formula; system; method; remark; result
bare TiN(100); "reaction Mo(cht)(CO)3 → C10H7MoO3* + H* (by C-H scission, on the surface's metal atoms; Mo(cht)(CO)3 = tricarbonyl(cycloheptatriene)molybdenum) at a full inhibitor layer of pyridine (bound by pyridine → C5H4N* + ½ H2; 4.5 per nm²), 1.78 nm² cell"; r2SCAN+rVV10; -; "reacting C-H distance at the transition state 1.43 Å; reacting H-Ti distance at the transition state 2.50 Å; reacting C-Ti distance at the transition state 2.29 Å"
amorphous Al2O3 at 7.2 OH·nm⁻² bearing the O-Ru(C6H6)(chd·H)* species left when Ru(C6H6)(chd) reacts with O-H* and the H goes onto the chd ring; reaction Ru(C6H6)(chd·H)* + H2 → Ru(chd·H)(H2)* + C6H6 (with the co-reactant's H-H bond parted), 1.11 nm² periodic slab model; ωB97M-V//r2SCAN+rVV10; "not checked against measurements; a higher saddle may lie on the way; a lower path may exist; one patch of a glass that a learned potential made; the slab has a lower form"; "energy barrier with respect to the adsorbed state 1.09 eV; transition-state energy relative to the separated reactants 0.96 eV"
methylated amorphous SiO2 (a model of SiOCH), with 2.8 Si-CH3 and 1.4 OH per nm², carrying the product of O-H* + Mo(cht)(CO)3 → O-Mo(CO)3(cht·H)*; reaction Mo(CO)3(cht·H)* + H2 → Mo(CO)2(cht·H)(H2)* + CO, A = 1.45 nm², P = 10 Pa; transition-state theory on r2SCAN+rVV10; "not checked against measurements; an unconfirmed saddle; one patch of a glass that a learned potential made; the ligand could probably leave far faster unaided; the precursor's own reaction is doubtful; the slab may have a lower form; with estimated vibrations"; "log10 of the attempt frequency for reaction from the adsorbed state in s⁻¹ at 250 °C 10.0; log10 of the rate constant from the adsorbed state in s⁻¹ at 250 °C 0.1"
bare Cu(111) surface; "reaction Ru(tmm)(CO)3 → Ru(tmm)(CO)2* + CO* (Ru(tmm)(CO)3 = tricarbonyl(trimethylenemethane)ruthenium) at a full inhibitor layer of methanesulfonic acid (bound by MeSO3H → CH3SO3* + ½ H2; 5.4 per nm²), A = 1.48 nm², P = 10 Pa"; transition-state theory on rev-vdW-DF2//r2SCAN+rVV10; "not checked against measurements; a higher saddle may lie on the way; a surface atom is drawn up, over an unknown barrier; an unconfirmed saddle; the inhibitors move aside, over an unknown barrier; the reference layer relaxed to a lower form; with estimated vibrations"; log10 of the rate constant from the adsorbed state in s⁻¹ at 250 °C -5.9
OH-terminated wurtzite ZnO(0001) with a bridging hydroxyl density of 5.6 nm⁻²; reaction O-H* + Hf(NEtMe)4 → O-Hf(NEtMe)3* + HNEtMe (Hf(NEtMe)4 = tetrakis(ethylmethylamido)hafnium), 1.08 nm² periodic slab model; HSE06-D3(BJ)//r2SCAN+rVV10; "not checked against measurements; other bonds change too; the polar slab has an unscreened field"; "reaction energy to the adsorbed products, relative to the separated reactants -3.50 eV; E(separated products) − E(separated reactants) -2.99 eV; gaseous product desorption energy 0.51 eV"
bare Ru(0001) surface; "reaction Cu(hfac)2 → Cu(hfac)* + hfac* (Cu(hfac)2 = bis(hexafluoroacetylacetonato)copper) at a full inhibitor layer of aniline (bound by aniline → C6H6N* + ½ H2; 1.9 per nm²), less one molecule per cell,, 1.57 nm² periodic slab model"; rev-vdW-DF2//r2SCAN+rVV10; "not checked against measurements; from a constrained structure, not a true saddle"; "transition-state energy relative to the separated reactants -3.56 eV; transition-state destabilization by the inhibitor (positive if raised), inhibited minus uninhibited surface at their respective best sites 0.21 eV"
aminated m-HfO2(001) with 3.8 bridging NH2/nm² and 3.8 bridging OH/nm²; "reaction C6H6N* + H* → aniline at a full inhibitor layer of aniline (bound by aniline + NH2* → C6H6N* + NH3; 3.8 per nm²), 1.06 nm² periodic slab model"; ωB97M-V//r2SCAN+rVV10; "r2SCAN+rVV10 missed its lab check on layers' densities and losses; the slab has a lower form"; "Ea 0.93 eV; E_rxn, adsorbed final state -0.03 eV; reaction energy to the separated products 1.82 eV; gaseous product desorption energy 1.85 eV"
w-CoO(0001) with a bridging OH density of 5.7 × 10¹⁴ cm⁻² (Co native oxide model); "reaction O-H* + Ru(tmm)(CO)3 → O-Ru(CO)3(tmm·H)* (Ru(tmm)(CO)3 = tricarbonyl(trimethylenemethane)ruthenium) at a full inhibitor layer of (dimethylamino)trimethylsilane (bound by SiMe3(NMe2) + H* → SiC3H9* + C2H7N; 2.8 per nm²), less one molecule per cell,, A = 1.40 nm², P = 10 Pa"; transition-state theory on r2SCAN+rVV10; "not checked against measurements; with estimated vibrations"; "log10 of the attempt frequency for reaction from the adsorbed state in s⁻¹ at 250 °C 12.9; log10 of the rate constant from the adsorbed state in s⁻¹ at 250 °C 0.1"
bare W(110); "HfCl4 adsorbed on a full inhibitor layer of benzenethiol (bound by PhSH → C6H5S* + ½ H2; 2.0 per nm²), 1.48 nm² cell"; r2SCAN+rVV10; not checked against measurements; molecular adsorption energy, E(surface + molecule) − E(surface) − E(molecule) -0.83 eV
bare Mo(110) surface; "(tert-butylimido)tris(dimethylamido)tantalum adsorbed on a full inhibitor layer of (dimethylamino)trimethylsilane (bound by SiMe3(NMe2) → SiC5H14N* + ½ H2; 2.0 per nm²), less one molecule per cell,, 1.54 nm² periodic slab model"; r2SCAN+rVV10; -; "nearest-neighbor distance from the molecule's N to surface Mo 2.28 Å; nearest-neighbor distance from the molecule's Ta to surface Mo 2.95 Å; z(Ta, precursor) − z(top heavy atom, undisturbed layer) -2.1 Å; Q_Bader(adsorbate) -0.52 e"
bare Pt(111); "reaction Ru(cymene)(chd) → C16H21Ru* + H* (by C-H scission; Ru(cymene)(chd) = (1,3-cyclohexadiene)(p-cymene)ruthenium), 1.07 nm² cell, gas at 10 Pa"; transition-state theory on rev-vdW-DF2//r2SCAN+rVV10; "this method missed its lab check on sticking probabilities; a higher saddle may lie on the way; crowded by its periodic images; its electronic state is in doubt"; "log10 of the back-reaction rate constant in s⁻¹ at 250 °C 7.9; log10 of the reactive sticking coefficient at 250 °C 0.0"
Si(110):H with one Si–H bond per top-layer atom; "reaction RuCp2 → Ru(C5H5)* + C5H5* (opening one of the surface's Si-Si bonds; RuCp2 = bis(cyclopentadienyl)ruthenium), 1.25 nm² periodic slab model"; optB88-vdW//r2SCAN+rVV10; "r2SCAN+rVV10 missed its lab check on barriers; from a constrained structure, not a true saddle"; "energy barrier with respect to the adsorbed state 3.24 eV; transition-state energy relative to the separated reactants 2.69 eV"